Simulation summary

Calculations on ordered CuMg0.25Cd0.75Bi (P-43m) with DFT-LDA yield an average DOS within approximately ±0.4 eV of the Fermi level of 0.298 states/eV per atom.